Simulation summary

[B3LYP-D4/C-PCM] intermediate (INT) along the aqueous-phase pathway for Si–O bond breaking by the H2F3⁻ anion in the Si(OSiH3)2F-OSiH3 cluster model of SiO2, 3 further explicit waters, etchant at 1 mol/L, associative path; at this point: adduct: Si–O distance to the leaving group = 1.679 angstrom
[B3LYP-D4/C-PCM] intermediate in the aqueous cleavage of the Si-O bond of SiF3-OSO2OH (a cluster model of SiO2 in sulfuric acid) by HF, 3 further explicit waters, etchant at 1 mol/L, associative path; at this point: adduct: Si–O distance to the leaving group = 1.698 angstrom
[B3LYP-D4/C-PCM] first intermediate in the aqueous cleavage of the Si-O bond of Si(NHSiH3)2(OH)-OSiH3 (a cluster model of silicon oxynitride) by HF, 3 further explicit waters, etchant at 1 mol/L, associative path; at this point: adduct: Si–O distance to the leaving group = 1.744 angstrom, d(Si–F) of the new bond = 1.791 angstrom, angle between the newly formed bond and the leaving-group bond = 178 °
[B3LYP-D4/C-PCM] TS3 structure on the aqueous-phase pathway for Si–O scission of SiF3-OSi(OH)F2 (a molecular model of SiO2) by the HF2⁻ anion, 3 further explicit waters, etchant at 1 mol/L, associative path; at this point: Si-O breaks and H transfer: Si–O distance to the leaving group = 3.094 angstrom, magnitude of the imaginary vibrational frequency = 46 cm^-1